Crystal  Symmetry  Case  Functional  Remark  Workfunction [eV]  lab value
TiAlC2  R-3m  (10-10) surface, 5.3 Å film  DFT-LDA  -  4.04  -
TaWMoSi₆  Fmm2  (100) facet, 9.1 Å thick layer  r²SCAN  -  4.17  -
molybdenum ditelluride  -  neutral tellurium vacancy (site 2 of 2) in a sheet, cell size N_atoms = 36  RPBE  -  4.46  -
fcc aluminum  -  (001) facet, 6.1 Å thick layer  DFT-LDA  -  4.43  work function = 4.41 eV (fcc, (001) face)
ZrPtP₂F₂  Pm  freestanding sheet, 2 layers thick  PBE+D3(BJ)  doubtful  4.71  -
Fe₂PtPd  Pmmm  (110) facet, 4.3 Å thick layer  vdW-DF  -  4.85  -
NiSiAs  F4̄3m  (110) facet, 9.9 Å thick layer  GGA-PBEsol  -  4.78  -
Nb₂S₅  Pmmn  (010) facet, 22.6 Å thick layer  DFT-LDA  -  5.63  -